Computed values

According to HSE06, MnRuSn<sub>4</sub> (#97) has a volume of 20.1 Å³/atom.
According to HSEsol, SnGe<sub>8</sub>Si<sub>3</sub> (#25) has a calculated E<sub>g</sub> (direct) of 0.598 eV and a harmonic mean of the directional hole effective masses of 0.124 m_e.